{"formula": "one Co atom adsorbed on the Rh(111) slab with an applied equibiaxial tensile strain of 3%", "xc": "transition-state theory on RPBE with PBEsol's prefactor", "remark": "not checked against measurements", "hopping rate per path in the easiest direction at 25 °C [s⁻¹]": 8e+08, "hopping rate per path in the easiest direction at 100 °C [s⁻¹]": 4.3e+09, "hopping rate per path in the easiest direction at 250 °C [s⁻¹]": 3e+10, "hopping rate per path in the easiest direction at 400 °C [s⁻¹]": 8.8e+10}
{"formula": "gaseous Y(vinyl)Cl2", "case": "name: dichloro(vinyl)yttrium", "xc": "binary-encounter-Bethe (BEB) theory on G0W0 levels//ωB97X-D3(BJ)", "remark": "not checked against measurements", "Maxwellian electron-impact ionization rate coefficient at Te = 2 eV [m³/s]": 4.4e-16, "Maxwellian electron-impact ionization rate coefficient at Te = 3 eV [m³/s]": 3.8e-15, "Maxwellian electron-impact ionization rate coefficient at Te = 5 eV [m³/s]": 2.5e-14, "Maxwellian electron-impact ionization rate coefficient at Te = 10 eV [m³/s]": 1.2e-13}
{"formula": "reaction NiCp(NO)* → Ni(cyclo[CCHCHCHCH])(NO)* + H* on Ni-terminated δ-Ni2Si(100) (axes b < a < c) precovered with 15.3 Si per nm²", "case": "slab cell with a surface area of 1.05 nm²", "xc": "RPBE//rev-vdW-DF2", "remark": "the surface itself rearranges; an adsorbed state may be short-lived; a lower path, on which other bonds change too, may exist", "transition-state energy relative to the separately adsorbed products [eV]": 2.59}
{"formula": "amorphous In-Zn oxide (In:Zn = 5:1)", "case": "O atom (bonded to 2 In and 2 Zn; 2.88 Å from the defect) at interstitial H (charge -1; as a hydroxyl; nearest metals Zn at 2.2 Å, In at 2.4 Å, In at 2.5 Å, In at 2.7 Å and In at 3.1 Å)", "xc": "DFT-r2SCAN", "remark": "not checked against measurements; a learned potential made the glass; the structure isn't a minimum in HSE06; it may ionize in a larger cell; metals trap two of the electrons, and in HSE06 such forms are almost never as stable as charge +1; includes a lasting rearrangement of the glass; without the cell's charged background, about 0.2 eV higher per unit of positive charge; with the core hole its sign may differ", "initial-state oxygen 1s core-electron binding energy minus its mean value in the film without defects [eV]": 0.36, "defect-induced initial-state shift in the O 1s binding energy of the same atom [eV]": 0.24}
{"formula": "reaction Ru(C6H6)(chd)* → Ru(cyclo[CH2CHCHCHCHCH])(C6H6)* + H* on Al-terminated RuAl(100) precovered with 1.2 chd per nm²", "case": "1.61 nm² cell, chd: 1,3-cyclohexadiene", "xc": "harmonic transition-state theory on optB88-vdW//rev-vdW-DF2", "remark": "the same calculation in rev-vdW-DF2 missed its lab check on clean surfaces' barriers; may be too fast, as any rise to the separated fragments isn't counted", "log₁₀ of the forward rate constant kf (s⁻¹) at 200 °C": 0.1, "log₁₀ of the forward rate constant kf (s⁻¹) at 300 °C": 2.2, "log₁₀ of the forward rate constant kf (s⁻¹) at 400 °C": 3.7, "log10 γ (reaction probability per gas-phase collision with the surface, no blocking by the layer, 300 °C)": -7.2}
{"formula": "amorphous HfO2 with 6.7 OH per nm²", "case": "C atom (in CHF2; bonded to H and 2 F, and to O of the surface) of reacted CF2 (turned into CHF2 (with H from the slab, on Hf and O)), coverage 0.84 per nm²", "xc": "PBEsol ΔSCF on r²SCAN+rVV10 geometries", "remark": "not checked against measurements; one small patch, and a learned potential made the glass; other products may be lower", "C 1s CLS relative to C coordinated to 2 F in an isolated CF2 molecule [eV]": -3.30}
{"formula": "TiAl (titanium monoaluminide)", "sg": "P4/mmm", "case": "suspended (111)-oriented film, 3.01 nm in thickness,, orientations relative to the four-atom cell axes, thickness of 13 atomic planes, conduction along [11-2] at 300 K", "xc": "RPBE on rescaled r²SCAN geometries", "remark": "not checked against measurements; functionals differ widely on its moments", "ballistic Landauer conductance per width [G₀/nm]": 18.2, "area-specific ballistic conductance G_bal/A [×10¹⁵ S/m²]": 0.464, "ratio of ballistic conductance per cross-sectional area to that of the bulk": 0.582, "(σ/τ)/(σ/τ)_bulk at equal constant τ": 0.387, "G↑/(G↑ + G↓) in the ballistic limit (↑ = majority spin) [%]": 55}
{"formula": "orthorhombic-phase (100) Hf0.5Zr0.5O2 on top of a-SiO2", "case": "interstitial H (charge -1; 4.2 Å into the orthorhombic Hf0.5Zr0.5O2 from the interface; nearest its centre are H at 0.0 Å, Zr at 1.9 Å and Hf at 2.0 Å) in a stack", "xc": "PBEsol on HSE06 geometries", "remark": "atoms' shifts narrowly missed their lab check; one small model of the interface; the alloy is an ordered stand-in", "defect-induced initial-state ΔEB(Zr 3d) for one atom at a distance of 1.9 Å from the defect center [eV]": -0.32, "defect-induced initial-state ΔEB(Hf 4f) for one atom at a distance of 2.0 Å from the defect center [eV]": -0.17, "defect-induced initial-state ΔEB(O 1s) for one atom at a distance of 2.1 Å from the defect center [eV]": -0.10, "defect-induced O 1s BE shift without final-state effects (mean of 2 atoms 2.2 Å from the defect center) [eV]": -0.20, "initial-state contribution to the defect-induced O 1s binding-energy shift ΔEB of an individual atom 2.3 Å from the defect center (algebraically lower of 2 distinct shifts at that distance) [eV]": -0.09, "initial-state contribution to the defect-induced O 1s binding-energy shift ΔEB of an individual atom 2.3 Å from the defect center (algebraically higher of 2 distinct shifts at that distance) [eV]": 0.17}